{"compound": "WO₃ (amorphous)", "system": "one H2 molecule", "method": "rev-vdW-DF2 on r2SCAN+rVV10 geometries", "remark": "not checked against measurements; a learned potential made the glass; its cells are open ones, with large voids; in some cells a lower path may be missing, or a structure isn't fully relaxed, or the top is approximate, as no saddle converged", "overall diffusion barrier along the optimal minimum-energy path (MEP) through the glass, referenced to the lowest-energy site (3-cell median) [eV]": 0.04}